Simulation summary

polar Pca2₁ phase of ZrO₂ with 3.12 cat.% La and 3.12 cat.% Nb, zero pressure, one Zr₃₀LaNbO₆₄ SQS
functional: r²SCAN
mean static permittivity (at fixed strain): 27.2
static permittivity along the long axis a (at fixed strain): 22.7
static permittivity along b (at fixed strain): 29.6
static permittivity along the polar axis c (at fixed strain): 29.4

orthorhombic LuNiGa₄ (space group #63), r²SCAN meta-GGA geometry, axes labelled b, c, a from longest to shortest
functional: HSE06
mean Fermi velocity: 8.98 ×10⁵ m/s

the Ni vacancy on Si-terminated MnP-type NiSi(011), ideal cut, lowest-energy termination
functional: PBEsol
remark: the same calculation in r2SCAN missed its lab check on pure metals' adatoms; a lower path may exist; may not be converged with the cell's size
migration barrier (across [100]): 1.17 eV
activation energy of diffusion, formation plus migration (across [100], stoichiometric crystal at 300 °C): 1.93 eV

InGaZnO₄ (amorphous, low density, 5.24 g/cm³), O atom (bonded to 2 In, 1 Ga and 1 Zn; 2.90 Å from the defect) at an O vacancy holding two H (charge 0; as two H on metals; the missing O was bonded to 2 Ga and 2 Zn; nearest metals Ga at 1.8 Å, Zn at 2.1 Å, Ga at 2.7 Å, Zn at 2.7 Å and Zn at 3.6 Å)
functional: r²SCAN
remark: not checked against measurements; a learned potential made the glass; includes a lasting rearrangement of the glass; with the core hole its sign may differ
initial-state O 1s binding-energy shift (relative to its element's mean in the defect-free film): -0.18 eV
initial-state O 1s binding-energy shift (relative to the same atom without the defect): -0.35 eV

the gas-phase reaction ZrCl3(NEtMe) → ZrCl3(NHMe) + C2H4
functional: r²SCAN-D4//PBE0-D3(BJ)
remark: not checked against measurements
reaction enthalpy at 298 K: 94.1 kJ/mol

2H-WSe₂, pair made of Mo at the W position and a Se vacancy (MoW–VSe), 2H polytype, at the measured lattice, charge 0, atom: W with 5 Se at 2.49 to 2.53 Å and 1 Mo at 3.09 Å, 2.5 Å from the defect
functional: r²SCAN
Bader charge of W (ground state): 0.90 e
change in the Bader charge of W (from the perfect crystal): -0.18 e

gas-phase reaction CuCp(PEt3) → CuCp + PEt3
functional: r²SCAN-D4//PBE0-D3(BJ)
remark: this method missed its lab check
bond dissociation enthalpy at 298 K: 265.6 kJ/mol

gaseous V(SiH2Cl)Cl3
functional: ωB97M-V//ωB97X-D3(BJ)
ground-state spin multiplicity: 2

non-crystalline In–Ga–Zn oxide with [In]:[Ga]:[Zn] = 1:1:2, In atom (neighbours O at 2.12, 2.15, 2.17, 2.22, 2.39 and 2.54 Å; nearest metal Zn at 2.87 Å; 4.62 Å from the defect) at an O vacancy (charge +1; the missing O was bonded to 1 In and 2 Zn; nearest metals Zn at 2.0 Å, Zn at 2.3 Å, In at 2.3 Å, Ga at 3.3 Å and Ga at 3.5 Å)
functional: HSE06 on r²SCAN geometries
remark: a learned potential made the glass; it may ionize in a larger cell; this form is never the stable one in HSE06
net s spin on the atom (in its PAW sphere): 0.007 electrons
net p spin on the atom (in its PAW sphere): 0.001 electrons
net d spin on the atom (in its PAW sphere): 0.001 electrons

Ru thermal ALD on Ru(0001) with RuH₂(PF₃)₄ as the precursor and H₂ as the co-reactant, doses: 10 Pa for 2 s then 100 Pa for 10 s, with 5 s purges
functional: a mean-field microkinetic model on rev-vdW-DF2 (worse than guessing on published processes)
remark: this model missed its lab check; no growth of Ru; that may be false, as this functional puts deposition too far uphill; not yet steady
net Ru growth per cycle (200 °C): 0.14 atoms/nm²

gaseous BMe2(OiPr), name: isopropoxydimethylborane
functional: binary-encounter-Bethe (BEB) theory on Hartree-Fock orbitals with an ωB97M-V threshold
remark: not checked against measurements
total electron-impact ionization cross section at 100 eV: 16.4 Å²
total electron-impact ionization cross section at 200 eV: 13.2 Å²
total electron-impact ionization cross section at 500 eV: 7.79 Å²
total electron-impact ionization cross section at 1000 eV: 4.73 Å²

the reaction Al(CH3CH(CH2)CH3)3Cl* + TaCl4* → Al(CH3CH(CH2)CH3)2Cl* + Ta(CH3CH(CH2)CH3)Cl4* on Al-terminated Al3Ta(110)
functional: rev-vdW-DF2
remark: this method puts whole depositions too far uphill; the program warned about an electronic state; a pose with a barely broken bond is lower
reaction energy (each species adsorbed separately): 0.49 eV

self-adsorbed atomic Mo on Mo(110), 1.12 nm² of surface per periodic cell
functional: r²SCAN+rVV10//rev-vdW-DF2
remark: not checked against measurements; lies above a mixture of thinner and denser layers in rev-vdW-DF2
mean formation energy per adsorbate (3.6 per nm², against Mo(s)): 0.74 eV
mean formation energy per adsorbate (5.3 per nm², against Mo(s)): 0.67 eV
mean formation energy per adsorbate (7.1 per nm², against Mo(s)): 0.47 eV
mean formation energy per adsorbate (8.9 per nm², against Mo(s)): 0.43 eV
mean formation energy per adsorbate (10.7 per nm², against Mo(s)): 0.28 eV
mean formation energy per adsorbate (12.5 per nm², against Mo(s)): 0.18 eV

gaseous SiHEt, name: ethylhydridosilicon
functional: binary-encounter-Bethe (BEB) theory on Hartree-Fock orbitals with an ωB97M-V threshold
remark: not checked against measurements
peak total electron-impact ionization cross section: 9.75 Å²
electron energy at the peak of the ionization cross section: 64 eV

atomic hydrogen on the silicon-terminated (112) face of tetragonal MoSi₂ precovered with oxygen at 7.3 atoms/nm², 1.24 nm² of surface per periodic cell
functional: rev-vdW-DF2
remark: the surface itself rearranges; the layer rearranges into a lower form than its reference; the layer has a lower arrangement that the search missed; may include a further rebuilding of the surface
shortest bond from adsorbate H to surface Si: 1.52 Å

bond scission of adsorbed SiI(CH₃)₂ that gives Si(CH₃)₂* and I* on copper (111)
functional: harmonic transition-state theory on RPBE//rev-vdW-DF2
log10 of the backward rate constant in s⁻¹ (300 °C, per site at unit coverages): 11.0